DFT results

| crystal | symmetry | theory | longitudinal sound velocity vl (polycrystalline average) [km/s] | S-wave velocity VS of the polycrystalline aggregate [km/s] | elastic Debye temperature [K] | observed |
|---|---|---|---|---|---|---|
| TaCuRb2Te4 | #70 | r2SCAN, from the elastic constants | 2.13 | 1.09 | 101 | - |
| WTaAgO6 | #146 | r2SCAN, from the elastic constants | 4.64 | 1.81 | 241 | - |
| SnGa2O4 | #40 | r2SCAN, from the elastic constants | 4.25 | 2.17 | 287 | - |
| PtCs2C2 | #164 | r2SCAN, from the elastic constants | 3.25 | 1.68 | 133 | - |
| FeMg3O4 | #12 | r2SCAN+U, from the elastic constants | 8.73 | 5.20 | 806 | - |
| BaAs | P-62m | r2SCAN, from the elastic constants | 3.51 | 1.92 | 192 | - |
| KAuSe2 | P4/mbm | r2SCAN, from the elastic constants | 2.64 | 1.43 | 150 | - |
| beta-Sr2SiO4 | - | r2SCAN, from the elastic constants | 5.91 | 3.31 | 453 | - |
| KScC2O6 | #148 | r2SCAN, from the elastic constants | 5.71 | 3.13 | 403 | - |
| willemite-type Zn2GeO4 | - | r2SCAN, from the elastic constants | 5.83 | 2.50 | 349 | - |
| Pt2Te2Se | #166 | r2SCAN, from the elastic constants | 2.50 | 1.43 | 142 | - |
| MgTiN2 | P2/c | r2SCAN, from the elastic constants | 9.90 | 6.21 | 947 | - |
| La3AlO6 | Cmc21 | r2SCAN, from the elastic constants | 5.75 | 2.92 | 389 | - |
| Be2BaN2 | #140 | r2SCAN, from the elastic constants | 6.47 | 3.75 | 500 | - |
| BaSrTa2O7 | Immm | r2SCAN, from the elastic constants | 5.64 | 3.22 | 428 | - |
| Ta4Ca5O15 | #165 | r2SCAN, from the elastic constants | 6.45 | 3.61 | 515 | - |
| antifluorite Mg2Ge | - | r2SCAN, from the elastic constants | 6.25 | 3.99 | 469 | Debye temperature = 363 K (300 K) |
| Mn2HgCuO6 | #12 | r2SCAN+U, from the elastic constants | 4.18 | 2.49 | 291 | - |
| pyrite-type ZnSe2 | Pa-3 | r2SCAN+rVV10, from the elastic constants | 4.37 | 2.35 | 282 | - |
| AlInS3 | #169 | r2SCAN, from the elastic constants | 4.16 | 2.38 | 272 | - |
| La2C3N6 | #12 | r2SCAN, from the elastic constants | 5.67 | 2.72 | 353 | - |
| NaGe2N3 | #36 | r2SCAN, from the elastic constants | 7.47 | 4.23 | 606 | - |
| ZnLi2GeO4 | #7 | r2SCAN, from the elastic constants | 6.03 | 3.30 | 496 | - |
| LiLa2MoO6 | P21/c | r2SCAN+U, from the elastic constants | 5.22 | 2.87 | 405 | - |